{"formula": "RbAlPH", "sg": "P6_3mc, no. 186", "case": "-3% biaxial strain parallel to (0001)", "xc": "rev-vdW-DF2", "elastic strain energy [meV per atom]": 13.70, "mean biaxial stress (tension positive) [GPa]": -3.481}
{"formula": "MgZn5O6 (magnesium zinc oxide)", "sg": "P-3m1, no. 164", "case": "uniaxial [0001] strain of -0.5%", "xc": "MACE-MPA-0 (machine-learned potential)", "elastic strain energy [meV per atom]": 0.187, "longitudinal stress in uniaxial tension (+) or compression (−) [GPa]": -1.190}
{"formula": "HgTe", "sg": "F-43m", "case": "+3% uniaxial strain along [111]", "xc": "Stillinger-Weber (force field)", "elastic strain energy [meV per atom]": 4.359, "longitudinal stress in uniaxial tension (+) or compression (−) [GPa]": 1.403}
{"formula": "CO2", "sg": "C2, no. 5", "case": "-1% biaxial strain parallel to (001)", "xc": "SevenNet-l3i5 (machine-learned potential)", "elastic strain energy [meV per atom]": 1.547, "mean biaxial stress (tension positive) [GPa]": -2.635}
{"formula": "wurtzite ZnS", "sg": "P6_3mc, no. 186", "case": "-1% biaxial strain parallel to (10-10)", "xc": "DFT (PBEsol)", "elastic strain energy [meV per atom]": 1.856, "mean biaxial stress (tension positive) [GPa]": -1.408}
{"formula": "WMoS4 (tungsten molybdenum sulfide)", "sg": "P-6m2, no. 187", "case": "+4.5% biaxial strain parallel to (0001)", "xc": "r2SCAN+D3(BJ)", "elastic strain energy [meV per atom]": 62.16, "mean biaxial stress (tension positive) [GPa]": 11.65}
{"formula": "RbKCaSnO4", "sg": "P2/m, no. 10", "case": "+3% biaxial (001) strain at constant perpendicular cell length", "xc": "PET-OMat-S (machine-learned potential)", "elastic strain energy [meV per atom]": 16.60, "mean biaxial stress (tension positive) [GPa]": 5.203}
{"formula": "CdCN2", "sg": "R-3m, no. 166", "case": "+1% biaxial strain parallel to (0001)", "xc": "r2SCAN meta-GGA", "elastic strain energy [meV per atom]": 1.104, "mean biaxial stress (tension positive) [GPa]": 1.317}
{"formula": "Be2SSe", "sg": "P-4m2, no. 115", "case": "-1% biaxial strain parallel to (100)", "xc": "r2SCAN meta-GGA", "elastic strain energy [meV per atom]": 2.130, "mean biaxial stress (tension positive) [GPa]": -2.089}
{"formula": "CdZn3Se4 (cadmium zinc selenide)", "sg": "R3m, no. 160", "case": "+2.4% biaxial strain parallel to (11-20)", "xc": "PET-OMAD-S (machine-learned potential)", "elastic strain energy [meV per atom]": 8.877, "mean biaxial stress (tension positive) [GPa]": 2.464}
{"formula": "B20 RuSi", "case": "+2.25% biaxial (001) strain at constant perpendicular cell length", "xc": "DFT (PBEsol)", "elastic strain energy [meV per atom]": 18.99, "mean biaxial stress (tension positive) [GPa]": 9.932}
{"formula": "ScRuCo2C", "sg": "P4/mmm", "case": "+2% biaxial strain in the (001) plane, other dimensions held", "xc": "PET-OMat-S (machine-learned potential)", "elastic strain energy [meV per atom]": 13.07, "mean biaxial stress (tension positive) [GPa]": 8.321}
{"formula": "W2ZnO4 (tungsten zinc oxide)", "sg": "Fd-3m, no. 227", "case": "-0.75% biaxial strain parallel to (111)", "xc": "PET-MAD-S 1.6 (machine-learned potential)", "elastic strain energy [meV per atom]": -0.056, "mean biaxial stress (tension positive) [GPa]": 0.018}
{"formula": "orthorhombic GeTe", "case": "+1% biaxial strain parallel to (001)", "xc": "rVV10", "elastic strain energy [meV per atom]": 1.262, "mean biaxial stress (tension positive) [GPa]": 0.663}
{"formula": "ZrGeO4", "sg": "I4_1/amd, no. 141", "case": "+1% biaxial strain parallel to (001)", "xc": "DFT (PBEsol)", "elastic strain energy [meV per atom]": 2.423, "mean biaxial stress (tension positive) [GPa]": 3.242}
{"formula": "ZnO", "sg": "F-43m", "case": "+4.5% uniaxial strain along [001], other dimensions held", "xc": "PBEsol+D3", "elastic strain energy [meV per atom]": 11.50, "longitudinal stress in uniaxial tension (+) or compression (−) [GPa]": 7.186}